Within DFT (r2SCAN), extra O atom at an interstitial site near the amorphous HfO2/amorphous SiO2 interface (2.2 Å into the amorphous SiO2 from interface 2, bonded to 1 O + 1 Si at charge 0, bonded to 1 Hf + 1 Si at charge -2) (remark: one site in one model; shallow levels aren't counted; includes a wider rearrangement of the stack) is found to have a lowest-formation-energy charge state with the Fermi level at the valence band edge of amorphous HfO2 of 0.00 e and a charge state of lowest formation energy at the conduction band minimum of amorphous HfO2 of -2 e.